| Formula | Symmetry | System | Method | Remark | Result |
|---|---|---|---|---|---|
| a-In-Ga-O (cation ratio In:Ga = 1:2) | - | O atom (bonded to 3 Ga; 3.68 Å from the defect) at interstitial H (charge -1; as a hydroxyl; nearest metals Ga at 2.4 Å, Ga at 2.5 Å, Ga at 2.5 Å, In at 2.9 Å and Ga at 3.2 Å) | HSE06 on r2SCAN geometries | such values missed their lab check; a learned potential made the glass; metals trap two of the electrons, and in HSE06 such forms are almost never as stable as charge +1 | C_Q (e²qQ/h) of ¹⁷O 5.47 MHz |
| F diffusion along the Σ5 (001) twist grain boundary in bcc Mo | - | - | PBEsol | the same calculation in r2SCAN missed its lab check | segregation energy, E_seg, with respect to the most stable bulk site in Mo (negative for attraction) -2.28 eV |
| a-In-Ga-O (cation ratio In:Ga = 1:5) | - | O atom (bonded to 3 Ga at 1.87 to 1.97 Å), defect-free, quenched sample 7 | r2SCAN | such values missed their lab check; a learned potential made the glass | C_Q (e²qQ/h) of ¹⁷O 4.46 MHz; EFG asymmetry parameter η 0.88 |
| hydroxylated (101) face of α-cristobalite SiO2 with 4.9 OH nm⁻² present as single silanols | - | band of the antisymmetric Si-O stretch of O bonded to two Si (one mode per cell) at the reacting site before the step O-SiMe3* + BCl3 → O-BCl2* + SiMe3Cl (earlier: SiMe3(NMe2) binds at O-H and loses NMe2 as HNMe2), 1.6 nm² cell | r2SCAN+rVV10 | not checked against measurements | integrated IR absorption intensity per cell, polarised along the surface normal 390 km/mol |
| surface reaction TaI2(a) → TaI(a) + I(a) on the Al termination of Al3Ta(110) in the presence of 17.2 preadsorbed Al atoms per nm² | - | 1.4 nm² cell | rev-vdW-DF2 | - | TS Ta···I distance (bond cleavage) 3.77 Å; imaginary frequency of the transition state (magnitude, rigid slab) 16 cm⁻¹; Bader charge on the adsorbate in the transition state (net) -1.36 e; zero-point energy correction to the forward activation energy -0.01 eV |
| MoB | I41/amd | (001) top surface, current along [100], single crystal with fully diffuse surfaces | r2SCAN + a Boltzmann size-effect model | not checked against measurements; its bulk resistivity comes from a calculation that missed its lab check | resistivity at 295 K for a film thickness of 5 nm 19.0 μΩ-cm; resistivity at 295 K for a film thickness of 10 nm 15.6 μΩ-cm; resistivity at 295 K for a film thickness of 20 nm 13.7 μΩ-cm |
| oxygen vacancy near the a-La2O3/a-HfO2 interface | - | 0.5 Å into the amorphous La2O3 from interface 1, at a site bonded to 1 Hf + 3 La | TASK | one site in one model; shallow levels aren't counted; a lower structure may be missing | lowest-formation-energy charge state with the Fermi level at the valence band edge of amorphous La2O3 2 e; equilibrium charge state at EF = EC in a-La2O3 -2 e |
| thermal ALD of Mo2N on Mo/N-terminated β-Mo2N(001) from MoF5, then NH3 | - | doses: 10 Pa for 2 s then 100 Pa for 10 s, with 5 s purges | a mean-field microkinetic model on optB88-vdW//rev-vdW-DF2 (worse than guessing on published processes) | this model missed its lab check; the model lacks some of a nitride's states, so a lack of growth may be false; growth from the precursor alone may be false; saturation is unsure, as dense layers rebuild the surface; no growth of Mo2N; that may be false, as this functional puts deposition too far uphill | net Mo GPC at 100 °C 0.00 atoms/nm²; net N GPC at 100 °C 0.00 atoms/nm²; net Mo GPC at 300 °C 0.00 atoms/nm²; net N GPC at 300 °C 0.00 atoms/nm²; net Mo GPC at 400 °C 0.00 atoms/nm²; net N GPC at 400 °C 0.00 atoms/nm² |
| monoclinic ZrO2 | P21/c, #14 | point defect Ta_Zr, net spin 0 μB at charge +1 and 1 μB at charge 0 | DD-r2SCAN | such barriers missed their lab check, and real ones can be far lower | Eb (Marcus), electron capture, q = +1 0.01 eV |
| reaction of the TiO2 model cluster Ti(OH)3-OTi(OH)3 with HF2⁻ and NH4⁺ in water that breaks the Ti–O bond | - | 3 further explicit waters, etchant at 1 mol/L, its parts already together, a path on which the metal first binds the new group | ωB97M-V/C-PCM//B3LYP-D4 | this method missed its lab check; includes the metal's uptake of water; the metal may hold too few waters; forms with a further bridge, which can be much lower, were left out | third-intermediate free energy relative to infinitely separated reactants (non-water ligand added to the metal, bond still intact, T = 25 °C) -55.1 kJ/mol; ΔG‡ of TS4 (Ti–O bond scission) measured from the separated reactants at 25 °C -33.4 kJ/mol; relative Gibbs energy of the post-reaction complex (25 °C, separated reactants as zero) -37.0 kJ/mol |
| tetragonal Al2Cu | I4/mcm, #140 | randomly distributed F interstitials, 6.2 per 100 lattice sites | PBEsol | - | ρ 4.42 g/cm³; ΔV/V0 vs. the defect-free crystal with equal site count (uncertainty ≥ 0.5 percentage points) 4.8 % |
| O elimination from adsorbed CO2 to adsorbed CO on Al-terminated RuAl(100) already carrying 11.2 CO/nm² | - | 1.07 nm² cell | r2SCAN+rVV10//rev-vdW-DF2 | the same calculation in rev-vdW-DF2 missed its lab check on clean surfaces' barriers; an adsorbed state may be short-lived; the layer rearranges into a higher form than its reference, and a lower one may exist; the top lies below the separated reactants or products | ETS − EIS, with the adsorbed reactant as initial state 0.69 eV |
| cubic Al3InAs4 | P-43m, #215 | point defect Cd_Al, an ordered alloy | r2SCAN | - | cadmium Bader net charge at a total defect charge of 0 0.54 e; cadmium Bader net charge at a total defect charge of -1 0.55 e |
| reactant complex of the gas-phase protolysis SiH2(N(CH3)2)(OH) + H2O → SiH(N(CH3)2)(OH)2 + H2 | - | singlet | ωB97X-D3(BJ) | - | hydrogen–hydrogen distance for the bond formed by the reaction 3.14 Å; Mayer bond index for the H-H bond formed by the reaction 0.00 |
| o-HfO2 | Pca21, #29 | (F_O + Mg_Hf) complex, in its lowest form at each charge | r2SCAN | not checked against measurements | relaxation volume in charge state -1 with the Fermi level at the valence band maximum 0.8 Å3; relaxation volume (charge state -1, electron reservoir at the CBM) -1.0 Å3; strain derivative of the defect formation energy, dE_f/dε, for biaxial tension in the (001) plane, q = -1, EF at the VBM 19 meV/%; strain sensitivity of the charged-state formation energy at the VBM, q = -1, uniaxial tensile stress along [100], signed per unit tensile strain 19 meV/% |
| amorphous In2O3 (a-In2O3) | - | O atom (bonded to 4 In; 3.08 Å from the defect) at interstitial H (charge +1; as a hydroxyl; nearest metals In at 2.5 Å, In at 2.6 Å, In at 2.7 Å, In at 2.8 Å and In at 2.9 Å) | r2SCAN | not checked against measurements; a learned potential made the glass; without the cell's charged background, about 0.2 eV higher per unit of positive charge; with the core hole its sign may differ | O 1s binding energy shift without final-state effects, relative to the O average in the defect-free film 0.74 eV; defect-induced initial-state shift in the O 1s binding energy of the same atom 0.06 eV |
| ZnGaInO4 | - | primary O recoil, layered, Ga/Zn-ordered structure, axes b < a < c, bonded to 1 Ga and 3 In, 182-atom cell at 0 K, kicked along [1 -0.25 -0.31], 65° from pointing at a bonded neighbour, on a line that passes 0.7 Å from the O atom 4.5 Å ahead, one trajectory after a recoil of 13.1 eV | r2SCAN molecular dynamics | may be off, as a trajectory didn't conserve energy well | primary knock-on atom (PKA) kinetic energy Ek at a simulation time of 28.23 fs 2.44 eV; primary knock-on atom (PKA) kinetic energy Ek at a simulation time of 42.92 fs 0.52 eV; primary knock-on atom (PKA) kinetic energy Ek at a simulation time of 63.68 fs 0.68 eV; primary knock-on atom (PKA) kinetic energy Ek at a simulation time of 92.76 fs 0.10 eV; primary knock-on atom (PKA) kinetic energy Ek at a simulation time of 139.69 fs 0.09 eV; primary knock-on atom (PKA) kinetic energy Ek at a simulation time of 207.63 fs 0.17 eV |
| β-Si3N4 | P63/m, #176 | (C_N + V_N) complex, on the N site with 3 Si neighbours at a mean 1.73 Å and the N site with 3 Si neighbours at a mean 1.74 Å, net spin 0 μB at charge 0 and 1 μB at charge -1 | HSE06 | one vibration describes it poorly; from an extrapolated curve; such barriers missed their lab check, and real ones can be far lower | classical activation energy for electron capture at charge 0, from the CC diagram 0.09 eV |
| CH3CH2I* dissociation to CH3CHI* + H* on Cl/Ir(111) with 7.8 Cl atoms/nm² | - | 1.03 nm² cell | optB88-vdW//rev-vdW-DF2 | not checked against measurements; the search may have missed a lower arrangement of the layer | reaction energy at infinite separation of the adsorbed species 0.78 eV |
| amorphous phase of In-Ga-Zn-O with 1:3:6 cation stoichiometry | - | O atom (bonded to 1 Ga and 2 Zn; 2.62 Å from the defect) at an O vacancy holding two H (charge +2; as one H on metal and a hydroxyl; the missing O was bonded to 1 Ga and 3 Zn; nearest metals Ga at 1.6 Å, Zn at 2.1 Å, Zn at 2.1 Å, Zn at 2.6 Å and In at 3.4 Å) | r2SCAN | not checked against measurements; a learned potential made the glass; without the cell's charged background, about 0.2 eV higher per unit of positive charge; with the core hole its sign may differ | O 1s binding energy shift without final-state effects, relative to the O average in the defect-free film 0.08 eV; defect-induced initial-state shift in the O 1s binding energy of the same atom 0.43 eV |
| a-Ga-Zn-O (cation ratio Ga:Zn = 5:1) | - | O atom (of a hydroxyl; neighbours Ga at 2.01 Å (which has 5 O), Ga at 2.11 Å (5 O), Zn at 2.19 Å (4 O); H at 0.967 Å; 0.97 Å from the defect) at interstitial H (charge -1; as a hydroxyl; nearest metals Ga at 2.5 Å, Zn at 2.6 Å, Ga at 2.7 Å, Zn at 2.8 Å and Ga at 3.0 Å) | LAK on r2SCAN geometries | such values missed their lab check; a learned potential made the glass; metals trap two of the electrons | C_Q (e²qQ/h) of ¹⁷O -6.64 MHz; EFG asymmetry parameter η 0.28 |
| cubic diamond (C) | - | point defect Au_C, net spin 2 μB at charge -1 and 1 μB at charge -2 | HISS | such barriers missed their lab check, and real ones can be far lower | Eb (Marcus), electron capture, q = -1 0.92 eV |
| 4H-SiC | P63mc | Be on Si's site next to Mg on Si's site, on the hexagonal site of Si and the hexagonal site of Si, net spin 2 μB at charge 0 and 1 μB at charge -1, in a metastable form at charge -1 | HISS | the spin is unsure; such values missed their lab check | Franck–Condon energy EFC in final charge state 0, from the ground-state geometry of initial charge state -1 0.40 eV; Huang–Rhys factor S for relaxation in charge state 0 from the geometry of charge state -1 5.9; effective phonon frequency ħΩ for charge state 0 in the 0/-1 configuration coordinate diagram 61 meV; Franck–Condon energy EFC in final charge state -1, from the ground-state geometry of initial charge state 0 0.44 eV; Huang–Rhys factor S for relaxation in charge state -1 from the geometry of charge state 0 6.1; effective phonon frequency ħΩ for charge state -1 in the 0/-1 configuration coordinate diagram 66 meV |
| reaction Ru(C6H6)(chd)* → Ru(chd)* + C6H6* on Ru(10-11) | - | chd: 1,3-cyclohexadiene | harmonic transition-state theory on RPBE//rev-vdW-DF2 | an adsorbate's ring lies on the surface, and has nearly left its metal; the path may rise further; only an estimate, as no saddle converged; further bonds break past the saddle | 300 °C reverse rate constant per site at unit coverages, log10(k/s⁻¹) -14.1 |
| hexagonal La2O3, clean (0001) surface | - | ordered monolayer of the carboxylic acid C13H26O2 (R-COOH → RCOO* + H*, R = dodecyl, H* on a surface anion), 4.99 molecules per nm², 2 per cell | r2SCAN+rVV10 on rev-vdW-DF2 geometries | not checked against measurements; includes a rearrangement of the surface | SAM formation energy per molecule vs the unfunctionalized surface and gas-phase precursor (negative if exothermic) -2.77 eV |
| trigonal Al3Pd2 | P-3m1, #164 | freestanding 3-nm-thick (10-10)-oriented thin film, 25 atomic layers, both faces Al-terminated | PBEsol on rescaled r2SCAN geometries | - | N(EF) 0.242 states/(eV atom) |
| a-In-Ga-O (cation ratio In:Ga = 2:1) | - | In atom (bonded to 6 O at 2.09 to 2.27 Å), defect-free, quenched sample 4 | r2SCAN | such values missed their lab check, which had only other elements; a learned potential made the glass | ¹¹⁵In quadrupolar coupling constant C_Q 215 MHz; EFG asymmetry parameter η 0.87 |
| SiH2Cl2 adsorbed on silicon (100)-(2×1) terminated with one Br per dimer atom | - | coverage 0.85 per nm², intact | RPBE-D3//r2SCAN+rVV10 | not checked against measurements | ΔE_ads (negative means binding) -0.26 eV |
| tetragonal GeO2 | - | point defect Cu_Ge, charge +1, spin 2, about C2v symmetry, nucleus: Ge with 6 O at 1.82 to 1.98 Å, 2.94 Å from the atom with the most spin, mean of 2 alike | PBEsol on HSE06 geometries | not a gapped ground state in this method; the isotropic part lacks core polarization | isotropic ⁷³Ge hyperfine constant 3.62 MHz; ⁷³Ge dipolar hyperfine constant T (A∥ = a_iso + 2T) -0.07 MHz |
| GaP(110) at zero adsorbate coverage | - | etch step *GaF2 + HF(g) → *GaF2-F + H (on 1 P), where F is shared with Ga (HF splitting its H-F bond; once the site has reacted with 2 HF), 1.25 nm² cell | HSE06-D3(BJ)//r2SCAN+rVV10 | not checked against measurements | ΔE_ads before reaction (negative if bound) -0.75 eV; energy of the product relative to the separated reactants -0.74 eV |
| amorphous In-Ga-Zn oxide (In:Ga:Zn = 1:2:1) | - | O atom (bonded to 1 In, 2 Ga and 1 Zn; 2.55 Å from the defect) at interstitial H (charge -1; as H on metal; nearest metals Ga at 1.6 Å, Zn at 2.1 Å, In at 2.8 Å, Zn at 3.0 Å and Zn at 3.2 Å) | HSE06 on r2SCAN geometries | such values missed their lab check; a learned potential made the glass; usually not the lowest form at this charge | C_Q (e²qQ/h) of ¹⁷O 2.38 MHz |
| β-Ga2O3 | C2/m, #12 | point defect C_O, threefold (two tetrahedral Ga neighbors) O site, charge -1, 1 unpaired electron, no free-carrier scattering, averaged over directions | PBEsol (partly with r2SCAN force constants) + T-matrix and Boltzmann transport | the same calculation in r2SCAN missed its lab check on dopants that give free carriers; the defect's scattering is probably a little low; leaves out scattering by the defect's spin or reorientation | kL (300 K, defect conc. 1e17 cm⁻³) 17.0 W/m·K; lattice thermal conductivity at 300 K for a defect concentration of 1 × 10¹⁸ cm⁻³ 17.0 W/m·K; lattice thermal conductivity at 300 K for a defect concentration of 1 × 10¹⁹ cm⁻³ 16.9 W/m·K; κ_latt(300 K) at a defect concentration of 1×10²⁰ cm⁻³ 16.0 W/m·K; 300 K lattice thermal conductivity at a defect density of 1E21 cm-3 12.0 W/m·K |